Computed values

1. slab model of the tetragonal ZrO<sub>2</sub> (100) surface (P42/nmc, free-standing, 8 cation layers), indexed on a 3.6 × 3.6 × 5.2 Å cell, in-plane lattice relaxed, with areas as cut, bare: r2SCAN+rVV10 (remark: not checked against measurements; the film left that phase as it relaxed, and what it became depends on the search) average surface M–O_3c bond length 2.14 Å, average net atomic charge (Bader) of surface oxygen with 3 cation neighbors -1.32 e
2. a free-standing (111) film of 8 cation layers cut from monoclinic (P21/c) HfO2, with 4 H2O taken up on each face per 49 Å² cell: r2SCAN+rVV10 (remark: not checked against measurements) average surface M–O_3c bond length 2.10 Å, average net atomic charge (Bader) of surface oxygen with 3 cation neighbors -1.31 e, average surface M–O_4c bond length 2.17 Å, average net atomic charge (Bader) of surface oxygen with 4 cation neighbors -1.34 e, average M–OH bond length for surface OH coordinated to 1 cation 2.11 Å, mean Bader charge q<sub>B</sub> of surface OH ligands bound to 1 metal centre -0.69 e
3. polar o-phase (Pca21) Hf<sub>0.5</sub>Zr<sub>0.5</sub>O<sub>2</sub> (101) film with 6 layers of metal ions and vacuum on both sides, polar axis c, Hf and Zr in alternate planes, with 3 H2O taken up on each face and 1 × (H⁺ taken off on the positive face and H⁺ added on the negative face) per 37 Å² cell: r2SCAN+rVV10 (remark: not checked against measurements) ⟨M–O⟩ bond length of 3-coordinated O at the negative polar (P⁻) termination 2.13 Å, mean Bader charge on O atoms coordinated to 3 cations on the negatively poled surface -1.32 e, avg. OH–cation bond length (OH bound to 1 cation, negative polar face) 2.20 Å, ⟨q<sub>Bader</sub>⟩ for OH coordinated by 1 cation on the negative polar face -0.70 e, mean bond distance to the cations for 2-coordinate OH on the negatively polarised face 2.20 Å, average net Bader charge of 2-fold cation-coordinated OH at the negative polar surface -0.71 e